2H-molybdenum diselenide, Pb_Mo | r²SCAN+rVV10 | shortest Pb–Se bond length, q = +1 2.71 Å | displacement of Pb from the lattice site in charge state +1 0.08 Å | shortest Pb–Se bond length, q = 0 2.71 Å | displacement of Pb from the lattice site in charge state 0 0.08 Å | shortest Pb–Se bond length, q = -1 2.69 Å | displacement of Pb from the lattice site in charge state -1 0.14 Å